Computed values

hexagonal TiTa$_2$CN$_2$ in P-6m2, hexagonal; DFT-PBEsol; ΔH$_f$: -1.08 eV/atom
ZrPtS$_2$Se$_2$, isolated sheet, uniaxial strain of +3% in the sheet plane, transverse to the shortest primitive vector, no Poisson relaxation; DFT-PBE (remark: doubtful); conduction band minimum below the vacuum level: 4.83 eV
cubic Co$_3$Fe in Pm-3m, cubic; DFT-PBEsol; elastic stiffness constant C$_{12}$: 192.8 GPa; elastic stiffness constant C$_{44}$: 148.6 GPa; largest single-site spin moment (m$_{max}$): 2.519 μB; Poisson's ratio (Voigt–Reuss–Hill average): 0.312; longitudinal acoustic velocity (polycrystalline average): 6.260 km/s; transverse wave speed c$_T$ in a polycrystalline solid: 3.269 km/s
Mn3FeGe4 in R3, at 6 GPa; LAK; net magnetization: 1.15 μ_B/atom
WMo7 in P2/m, -0.8% biaxial strain in the (100) plane; DFT-PBE; unit-cell parameter a: 2.764 Å; lattice constant b: 8.881 Å; cell length c: 5.205 Å; crystal density: 11.29 g cm⁻³; average distance from each atom to its closest neighbor: 2.720 Å; minimum first-shell distance around Mo: 2.718 Å
WCrGe2Si2 in Amm2, +2% biaxial strain in the (100) plane, other dimensions held; DFT (LDA) (remark: doubtful); density of electronic states g(E) within roughly 0.2 eV on either side of the Fermi level: 0.197 states/eV per atom
diamond (carbon); GW (G0W0@LDA); calculated band gap: 5.62 eV [observed: band gap = 5.47 eV (diamond, undoped)]
ScSb in Fm-3m, on the lattice of ScAs; rev-vdW-DF2; density of electronic states g(E) within roughly 0.2 eV on either side of the Fermi level: 0.172 states/eV per atom; mean carrier speed at the Fermi energy: 7.955 10⁵ m/s